First-principles data

Compound, Space group, Theory, Conduction-band density-of-states effective mass [m0], 300 K effective density of conduction-band states NC [per cm³], Spacing of the two lowest CBs [eV], mh* [m0], "m*_DOS,h [m0]", Valence-band effective DOS at room temperature [per cm³]
thallium dihydrogen arsenate, Fdd2, r²SCAN, 4.5, 2.4e+20, 0.42, 4.1, 7.4, 5e+20
Fr2Ga2As2O7, Imm2, r²SCAN, 1.6, 4.9e+19, 0.73, 4.3, 12, 1e+21
C7H4F2O2, P21/c, r2SCAN+rVV10, 4.0, 2e+20, 0.00, 4.9, 9.3, 7.1e+20
MgCsP, P4/nmm, r2SCAN+rVV10, 0.56, 1e+19, 0.63, 1.0, 3.0, 1.3e+20